With DFT-r2SCAN, we obtain for amorphous SiO₂-Na₂O-B₂O₃ (molar ratio 63.9:19:17) (remark: a learned potential made the glass) a static relative permittivity εr of 4.82. With DFT-r2SCAN, we obtain for amorphous W64Si36 (remark: a learned potential made the glass) a density of 14.13 g/cc, a mean coordination number of 12.2, a bond length averaged over all bonds of 2.786 Å and a ΔEf of 0.130 eV/atom. Calculations on amorphous B₀.₆₇Al₀.₃₃O₁.₀₄N₀.₃₁ with r²SCAN with HSE06's shift (remark: a learned potential made the glass) yield a computed optical band gap Eg from the Tauc plot of 5.71 eV and an index of refraction at 633 nm of 1.653. With r²SCAN+D3, we obtain for amorphous As27Ge18Sb11Te36.1Se7.9 (remark: a learned potential made the glass) a formation energy E_f of 0.0366 eV/atom. Calculations on amorphous Te₄₈Ge₃₅As₁₇ with r²SCAN with HSE06's shift (remark: a learned potential made the glass) yield an index of refraction at 1550 nm of 4.376. With DFT-HSE06, we obtain for amorphous Al₂O₃-SiO₂-Ta₂O₅ (molar ratio 40:40:20) (remark: a learned potential made the glass) a computed gap with tail states of 4.99 eV. With DFT-r2SCAN, we obtain for amorphous Zr86Bi9Ti5 oxide (remark: a learned potential made the glass) a static relative permittivity εr of 25.8. Calculations on amorphous SiO₂-Al₂O₃-K₂O (molar ratio 66.7:19.3:14) with r²SCAN with HSE06's shift (remark: a learned potential made the glass) yield a computed optical band gap Eg from the Tauc plot of 6.33 eV and an index of refraction at 633 nm of 1.485. With DFT-r2SCAN, we obtain for amorphous La₂O₃-ZrO₂-Al₂O₃-HfO₂ (molar ratio 33.3:39.4:18.2:9.1) (remark: a learned potential made the glass) a static relative permittivity εr of 20.8. With DFT-r2SCAN, we obtain for amorphous Se₆₆As₃₄ (remark: a learned potential made the glass) a static relative permittivity εr of 9.85. With r²SCAN with HSE06's shift, we obtain for amorphous Ge29As22Se27S22 (remark: a learned potential made the glass; this method failed a lab check: Tauc gap, between like materials) a computed optical band gap Eg from the Tauc plot of 1.31 eV. Calculations on amorphous HfO₂-Y₂O₃-SiO₂ (molar ratio 72.8:15.6:11.6) with r²SCAN+rVV10 (remark: a learned potential made the glass) yield a density of 7.734 g/cc, a Young's modulus of 133 GPa, an average number of nearest neighbors per cation of 6.19, a bond length averaged over all bonds of 2.135 Å and a ΔEf of -3.71 eV/atom. Calculations on amorphous Se₅₈.₄As₂₀S₁₄.₆Si₇ with r²SCAN+D3 (remark: a learned potential made the glass) yield a formation energy E_f of -0.0971 eV/atom. With DFT-r2SCAN, we obtain for amorphous Hf86Lu14 oxide (remark: a learned potential made the glass) a static relative permittivity εr of 17.9. With r²SCAN+rVV10, we obtain for amorphous Ag25Ga21Se54 (remark: a learned potential made the glass) a density of 5.805 g/cc, a Young's modulus of 36.6 GPa, a mean coordination number of 4.05, a bond length averaged over all bonds of 2.594 Å and a ΔEf of -0.344 eV/atom. Calculations on amorphous Ge33Se47Te20 with r²SCAN with HSE06's shift (remark: a learned potential made the glass; this method failed a lab check: Tauc gap, between like materials) yield a computed optical band gap Eg from the Tauc plot of 1.15 eV.